First-principles data

r2SCAN+rVV10 gives NiPS (space group Pbcn, No. 60) an average net Bader charge per Ni atom of 0.38 e, an average net Bader charge per P atom of 0.25 e and an average net Bader charge per S atom of -0.63 e.

r2SCAN gives Pr2W2O9 (space group P2_1/c, No. 14) an average net Bader charge per Pr atom of 2.32 e, an average net Bader charge per W atom of 3.11 e and an average net Bader charge per O atom of -1.21 e.

r2SCAN predicts that Sc4IrAg3 (space group R-3m, No. 166) has an average net Bader charge per Sc atom of 1.57 e, an average net Bader charge per Ir atom of -2.45 e and an average net Bader charge per Ag atom of -1.28 e.

r2SCAN+rVV10 predicts that Na3ThPu2Se6 (space group C2/m, No. 12) has an average net Bader charge per Na atom of 0.86 e, an average net Bader charge per Th atom of 2.20 e, an average net Bader charge per Pu atom of 1.60 e and an average net Bader charge per Se atom of -1.33 e.